According to rev-vdW-DF2//r2SCAN+rVV10, the reaction HCl(g) → Cl(surface) + 1/2 H2(g) on initially bare GaN(10-10), after adsorbing 8.1 Cl per nm² (0.99 nm² cell) (remark: not checked against measurements; a rebuilt layer, which a real surface needn't reach) has a mean reaction energy (from zero up to this coverage) of -0.63 eV.
According to r2SCAN+rVV10, the reaction O(g) → O(surface) on O/Au(111) with 13.7 O atoms nm⁻² adsorbed on the originally clean surface (lateral cell area of 0.87 nm²) (remark: this method missed its lab check; a rebuilt layer, which a real surface needn't reach) has a mean reaction energy (from zero up to this coverage) of -2.97 eV.
At the RPBE//r2SCAN+rVV10 level, the reaction HCl(g) → HCl(surface, split or whole) on Si(111) surface, reconstructed (2×2) with adatoms and rest atoms and initially bare, after adsorbing 2.0 HCl per square nanometre (lateral cell area of 1.53 nm²) (remark: r2SCAN+rVV10 missed its lab check on metals; a rebuilt layer, which a real surface needn't reach) shows a mean reaction energy (from zero up to this coverage) of -2.47 eV and a mean reaction energy (from 0.7 per nm² up to this coverage) of -2.49 eV.
At the HSE06//r2SCAN+rVV10 level, the reaction H(surface) + HI(g) → I(surface) + H2(g) on H-terminated 4H-SiC(0001) (one H per top Si) with 9.2 H per nm² replaced by I (lateral cell area of 0.98 nm²) (remark: r2SCAN+rVV10 missed its lab check on metals; a rebuilt layer, which a real surface needn't reach; on the hexagonally stacked one of this polytype's two terraces) shows a mean reaction energy (from zero up to this coverage) of 0.51 eV and a mean reaction energy (from 6.1 per nm² up to this coverage) of 1.76 eV.
According to r2SCAN+rVV10, the reaction HCl(g) → HCl(surface, split or whole) on hydrogen-terminated diamond(100) (2×1), a single H on every dimer atom, after 2.0 HCl per nm² have adsorbed (lateral cell area of 1.01 nm²) (remark: this method missed its lab check on metals; a rebuilt layer, which a real surface needn't reach) has a mean reaction energy (from zero up to this coverage) of 0.31 eV and a mean reaction energy (from 1.0 per nm² up to this coverage) of -0.29 eV.
According to rev-vdW-DF2//r2SCAN+rVV10, the reaction 1/2 Cl2(g) → Cl(surface) on germanium (100) surface, initially bare with p(2×2) buckled dimers, with 7.8 × 10¹⁴ Cl atoms/cm² adsorbed (lateral cell area of 1.28 nm²) (remark: r2SCAN+rVV10 missed its lab check on metals; a rebuilt layer, which a real surface needn't reach) has a mean reaction energy (from zero up to this coverage) of -1.76 eV and a mean reaction energy (from 6.2 per nm² up to this coverage) of -0.99 eV.
At the r2SCAN+rVV10 level, the reaction 1/2 O2(g) → O(surface) on O-covered GaAs(110) at a coverage of 0.7 O atoms/nm², starting from the clean surface (lateral cell area of 1.35 nm²) (remark: this method missed its lab check on metals; a rebuilt layer, which a real surface needn't reach) shows a mean reaction energy (from zero up to this coverage) of -1.73 eV.
According to RPBE//r2SCAN+rVV10, the reaction H2S(g) → S(surface) + H2(g) on S/Ag(111) with 13.9 S atoms nm⁻² adsorbed on the originally clean surface (lateral cell area of 0.86 nm²) (remark: r2SCAN+rVV10 missed its lab check; a rebuilt layer, which a real surface needn't reach) has a mean reaction energy (from zero up to this coverage) of 0.19 eV.
At the (RPA+rSE)@PBEsol//r2SCAN+rVV10 level, the reaction 1/2 Br2(g) → Br(surface) on Br-covered InP(110) at a coverage of 8.2 Br atoms/nm², starting from the clean surface (lateral cell area of 1.47 nm²) (remark: r2SCAN+rVV10 missed its lab check on metals; a rebuilt layer, which a real surface needn't reach) shows a mean reaction energy (from zero up to this coverage) of -1.51 eV.
At the RPBE//r2SCAN+rVV10 level, the reaction HF(g) → F(surface) + 1/2 H2(g) on F/Rh(111) with 12.1 F atoms nm⁻² adsorbed on the originally clean surface (lateral cell area of 0.75 nm²) (remark: r2SCAN+rVV10 missed its lab check; a rebuilt layer, which a real surface needn't reach; r2SCAN+rVV10's magnetism here may be an artefact) shows a mean reaction energy (from zero up to this coverage) of 0.75 eV.
According to RPA@PBEsol//r2SCAN+rVV10, the reaction OH(surface) + HF(g) → F(surface) + H2O(g) on hydroxylated tetragonal SrTiO3(001) (SrO termination, reconstructed) with Sr-Sr bridging OH and lattice OH, after replacing 5.0 OH per nm² with F (lateral cell area of 1.21 nm²) (remark: not checked against measurements) has a mean reaction energy (from zero up to this coverage) of -0.65 eV.
According to rev-vdW-DF2//r2SCAN+rVV10, the reaction 1/2 H2(g) → H(surface) on initially bare Ir(111), after adsorbing 23.6 H per nm² (0.76 nm² cell) (remark: r2SCAN+rVV10 missed its lab check) has a mean reaction energy (from 15.7 per nm² up to this coverage) of 0.02 eV.
At the r2SCAN+rVV10 level, the reaction HCl(g) → HCl(surface, split or whole) on rearranged form of amorphous SiO2 with free OH, after adsorbing 5.5 HCl per nm² (1.45 nm² cell) (remark: not checked against measurements; a rebuilt layer, which a real surface needn't reach; its edge-sharing tetrahedra may be unusually reactive; one patch of a glass that a learned potential made) shows a mean reaction energy (from zero up to this coverage) of -0.82 eV and a mean reaction energy (from 4.1 per nm² up to this coverage) of -0.41 eV.
According to RPBE//r2SCAN+rVV10, the reaction 1/2 S2(g) → S(surface) on S/Ru(10-10) with 13.1 S atoms nm⁻² adsorbed on the originally clean surface (lateral cell area of 0.92 nm²) (remark: r2SCAN+rVV10 missed its lab check; a rebuilt layer, which a real surface needn't reach; r2SCAN+rVV10's magnetism here may be an artefact) has a mean reaction energy (from zero up to this coverage) of -1.82 eV and a mean reaction energy (from 8.7 per nm² up to this coverage) of -0.09 eV.